Ba$_3$Ag$_{11}$ (Immm, No. 71) / r2SCAN meta-GGA / formation enthalpy: -0.2 eV/atom